Simulation summary

Task: estimate the DD-r2SCANH with spin-orbit coupling result for BaTe2O6 [Cmcm].
Answer: computed VBM–CBM gap 4.31 eV

Task: estimate the r²SCAN result for rhombohedral ordered ScTe0.5Se0.5 [R3m, rhombohedral].
Answer: magnetic moment per atom 0.00 μB per atom